Ag1 Al6 Cu2 Ni1 [P3m1, trigonal], (11$\bar{2}$0) surface, 6.2 Å thin film
functional: HSE06
calculated VBM–CBM gap: 0.0 eV

Cu2 Ir3 [R$\bar{3}$m, rhombohedral], (10$\bar{1}$1) surface, 9.2 Å thin film
functional: BEEF-vdW
calculated VBM–CBM gap: 0.0 eV

Na2CrO4 [I-42m], (100) surface, 8.3 Å film
functional: HSE06
calculated VBM–CBM gap: 4.3 eV

BaRh2In [P63/mmc]
functional: HISS
calculated VBM–CBM gap: 0.0 eV

Bi1 Cu1 S2 [Fdd2, orthorhombic], (010) surface, 9.7 Å thin film
functional: r2SCAN
remark: doubtful: the cells may differ in a second way, such as a distortion that only some of them made, so their differences needn't come from the stated change
calculated VBM–CBM gap: 0.9 eV
experiment: bulk Bi1 Cu1 S2 (Pnma): band gap = 1.65 eV

Cu2 S1 Se3 Si1 Zn1 [Cm, monoclinic], (010) surface, 7.7 Å thin film
functional: HSE06
calculated VBM–CBM gap: 2.3 eV

Ag3 Al2 Zn3 [C2/m, monoclinic]
functional: HSE06
calculated VBM–CBM gap: 0.0 eV

Al1 Ge1 Sc1 Se1 [I$\bar{4}$m2, tetragonal]
functional: r2SCAN
calculated VBM–CBM gap: 0.0 eV